cubic RhPd3 in Pm-3m, neutral Pd-on-Rh antisite (Pd_Rh), supercell size: 32 atoms, chemical potential limit: Pd-rich | SCAN+rVV10 (remark: doubtful: it includes the strain energy of another functional's geometry) | formation energy: 0.0 eV
tetragonal ScTiVIr2 in I-4m2 | WC | DOS within ~0.4 eV of EF: 0.831 states/eV per atom